Calculated properties

[RPBE//rev-vdW-DF2] CH4* → CH3* + H* on Al/Sc-terminated Al3Sc(111) with 8.6 CH3 per nm² already adsorbed, 1.16 nm² cell (remark: not checked against measurements): ΔE_r (each adsorbed species calculated separately) = 1.38 eV
[HSE06-D3(BJ)//r²SCAN+rVV10] hydroxylated m-ZrO2(-111) slab carrying 4.5 bridging OH groups per square nanometre, reaction O-Zr(OtBu)3* + H2O → O-Zr(OH)(OtBu)2* + tBuOH (co-reactant's ligand exchange; following O-H* + Zr(OtBu)4 → O-Zr(OtBu)3* + tBuOH; the grafted Zr is bonded to two O of the surface), 1.33 nm² cell (remark: r2SCAN+rVV10 missed its lab check on barriers; a higher saddle may lie on the way; the barrier may be largely the molecule's release from another site): transition-state energy above the adsorbed reactants = 1.12 eV, transition-state energy relative to the separated reactants = -0.04 eV, reverse barrier height measured from the adsorbed product state = 0.49 eV, overall E_a (max. rise from any state to a later state, incl. desorption) = 1.12 eV
[TASK] Si vacancy with added 3 H near the interface of pseudomorphic Si0.5Ge0.5 on Si(001), 3.4 Å into the Si from interface 1 (remark: one site in one model; one charge is only metastable; the same calculation in HSE06 missed its lab check): E(+1/0) − E_V, with E_V of Si0.5Ge0.5 = -0.42 eV
[B3LYP-D4/C-PCM with 12 explicit outer waters] aqueous-phase [Fe(C9H6NO)(H2O)4]2+, octahedral, sextet, ligand bound by 1 phenolic O and 1 ring N; ligand, in any protonation state: 8-hydroxyquinolinate (remark: a ligand is largely a radical, so the oxidation state is only formal): mean Fe–OAr bond length = 1.940 Å, average Fe–N(ring) bond length = 2.139 Å, average Fe–OH₂ bond length = 2.090 Å, number of solute–H···OH₂ hydrogen bonds to the outer waters = 8, number of hydrogen bonds accepted from outer-sphere water molecules = 3
[rev-vdW-DF2] reaction Ir(hfac)(CO)2(g) + Zn(C2H5)2(g) → Ir(s) + Zn(C2H5)(hfac)(g) + C2H4(g) + 2 CO(g) + 1/2 H2(g), hfac: hexafluoroacetylacetonate (remark: this method missed its lab check, putting depositions too far uphill): electronic energy change of the reaction, ΔE = 1.21 eV, ΔG at 200 °C with each gas at 1 bar = -0.75 eV, ΔG at 300 °C with each gas at 1 bar = -1.11 eV, ΔG at 400 °C with each gas at 1 bar = -1.47 eV
[ωB97M-V/C-PCM//B3LYP-D4] H3O⁺-assisted aqueous reaction of HF with the low-k SiOCH model cluster Si(OH)2F-CH3 that breaks the Si–C bond, 3 further explicit waters, etchant at 1 mol/L, its parts already together, an alternative to the lowest path found, associative path (remark: this method missed its lab check): Gibbs free energy barrier at 25 °C (largest rise from the reactants or any preceding minimum) = 159.2 kJ mol⁻¹
[PBE0-D3(BJ)/SMD//B3LYP-D4] Si–O bond cleavage in Si(OH)3-OGe(OH)3 (a cluster model of SiGe oxide) by aqueous H2PO4⁻, 3 further explicit waters, etchant at 1 mol/L, associative path (remark: this method missed its lab check): ΔG of the reactant complex vs. separated reactants (25 °C) = -16.7 kJ mol⁻¹, Gibbs energy of activation Δ‡G for TS1 measured from the isolated reactants (formation of the Si-O bond, 25 °C) = 26.3 kJ mol⁻¹, G_rel of the intermediate (adduct, 25 °C, separated reactants as reference) = 17.7 kJ mol⁻¹, free energy of the second transition state (Si–O bond breaking and 2 hydrogen transfers) with respect to the isolated reactants at 25 °C = 49.4 kJ mol⁻¹, Gibbs free energy of the product complex relative to the separated reactants at 25 °C = -11.3 kJ mol⁻¹
[r²SCAN] Bi at the coincidence boundary between Cu (111) and hexagonal wurtzite AlN (000-1) terminated by N, substituting on the most open Cu site, one solute atom per 0.72 nm², matched at 13:9 surface cells, rotated by 13.9°, AlN strained by -2.2% and -2.2% (remark: not checked against measurements; an idealized interface, with no sites tried inside the AlN; the cell's two interfaces act on each other across the thin layer; may depend strongly on the coverage): E_seg relative to a substitutional site in bulk Cu (negative if bound) = -1.11 eV
[r²SCAN+rVV10] hydroxylated α-Al2O3(0001) (15.3 bridging OH nm⁻²), reaction O-H* + Sn(tBu)(NMe2)3 → O-Sn(tBu)(NMe2)2* + HNMe2 (first ligand exchange), 1.37 nm² cell (remark: other bonds change too): computed post-reaction bandgap of the thin slab with surface states included and any volatile product desorbed = 3.97 eV
[r²SCAN-D4//ωB97X-D3(BJ)] gas-phase dissociation TeCl(OSiMe3) → Te(OSiMe3) + Cl (remark: not checked against measurements): D_0 = 2.73 eV
[r²SCAN+rVV10] self-supporting (010)-cut sheet of orthorhombic HfO2 (polar space group Pmn2_1, No. 31) made up of 6 layers of cations, indexed on a 3.4 × 5.1 × 3.8 Å cell, with 2 H2O taken up on each face per 26 Å² cell (remark: not checked against measurements): mean cation q_Bader (cation layer 1 from the surface, two-face average) = 2.65 e, mean cation q_Bader (cation layer 2 from the surface, two-face average) = 2.66 e, mean cation q_Bader (cation layer 3 from the surface, two-face average) = 2.66 e
[r²SCAN on r²SCAN+rVV10 geometries] TiN(111), with a full layer of O in the places of the next N, and H on one O in three, C atom (in C2H6Al; bonded to 3 H and Al; C-Al 1.95 Å) of the adsorbed product of the step O-H* + AlMe3 → O-AlMe2* + CH4, coverage 1.08 per nm² (remark: an idealized termination; the product may have lower forms): net Bader charge of the carbon atom in the ground state = -0.71 e